Q: What does DFT-r2SCAN give for N substituting for C in Zr3AlC2 MAX phase (P63/mmc) (1 in 16)?
A: The density of states within about 0.4 eV of the Fermi level is 0.265 states/eV per atom.

Q: What does r2SCAN+rVV10 give for Ru replacing Fe (next to 4 Fe and 8 Pd) in Fe-Pd-Ni compound Fe₃Pd₄Ni (#12) (site fraction 1/12)?
A: The density of states within about 0.4 eV of the Fermi level is 0.669 states/eV per atom, the spin polarisation near the Fermi level is -57.73 %, the net spin moment of the cell is 46.03 μB and the largest spin moment on one atom is 3.487 μB.

Q: What does rSCAN give for Cu3Au-type TiIr₃?
A: The density of states within about 0.4 eV of the Fermi level is 0.701 states/eV per atom.

Task: estimate the DFT-r2SCAN result for Cr₃GaC (chromium gallium carbide) (#63) (remark: doubtful).
Answer: density of states within about 0.4 eV of the Fermi level 0.591 states/eV per atom, spin polarisation near the Fermi level 5.11 % and largest spin moment on one atom 2.019 μB

Q: What does HISS give for Ti replacing Fe in Heusler MnFe₂Si (site fraction 1/16)?
A: The density of states within about 0.4 eV of the Fermi level is 0.278 states/eV per atom, the spin polarisation near the Fermi level is -31.56 %, the net spin moment of the cell is 60.64 μB and the largest spin moment on one atom is 3.746 μB.

Q: What does r2SCAN+SOC give for a neutral C interstitial defect in BaPdCuSb₂ (barium palladium copper antimonide) (#129) (simulation box of 30 atoms)?
A: The density of states within about 0.4 eV of the Fermi level is 0.385 states/eV per atom.

Q: What does DFT-PBEsol give for a neutral W vacancy in Nb2WCo9 (P4/mmm) (48-atom cell) (remark: doubtful: the average over energy may be far from the value at the Fermi level itself, and can even change the other way)?
A: The density of states within about 0.4 eV of the Fermi level is 1.198 states/eV per atom.

Task: estimate the HSEsol result for the La-Au-Ag-Al compound La₂Au₃AgAl₄ (#115).
Answer: density of states within about 0.4 eV of the Fermi level 0.438 states/eV per atom

Task: estimate the DFT-r2SCAN result for a neutral Ta vacancy in Ta6GaSb (Pm-3) (32-atom cell).
Answer: density of states within about 0.4 eV of the Fermi level 0.831 states/eV per atom

Q: What does SCAN+rVV10 give for Sn replacing In in In-Bi compound InBi (#187) (site fraction 1/18) (remark: doubtful: the cells may differ in a second way, such as a distortion that only some of them made, so their differences needn't come from the stated change)?
A: The density of states within about 0.4 eV of the Fermi level is 0.483 states/eV per atom.

Task: estimate the DFT (LDA) result for the Ca-Pt-Au compound Ca₂PtAu (#225).
Answer: density of states within about 0.4 eV of the Fermi level 0.455 states/eV per atom

Task: estimate the optB86b-vdW result for the Sc-Ru-Al compound Sc₃RuAl₂ (#123).
Answer: density of states within about 0.4 eV of the Fermi level 0.409 states/eV per atom

Task: estimate the DFT-HSE06 result for ZrHfPd2 (Cmmm).
Answer: density of states within about 0.4 eV of the Fermi level 0.694 states/eV per atom

Q: What does HISS give for the Ta-Mo compound TaMo₆ (#148)?
A: The density of states within about 0.4 eV of the Fermi level is 0.375 states/eV per atom.

Q: What does DFT-HSE06 give for a neutral missing Ni atom in cubic perovskite SrNiO₃ (simulation box of 40 atoms) (remark: doubtful)?
A: The density of states within about 0.4 eV of the Fermi level is 0.253 states/eV per atom, the spin polarisation near the Fermi level is 10.72 %, the net spin moment of the cell is 7.373 μB and the largest spin moment on one atom is 0.997 μB.

Q: What does DFT-PBEsol give for Lu replacing Ti in B2 TiCo (site fraction 1/16)?
A: The density of states within about 0.4 eV of the Fermi level is 1.104 states/eV per atom, the spin polarisation near the Fermi level is 9.17 % and the largest spin moment on one atom is 0.747 μB.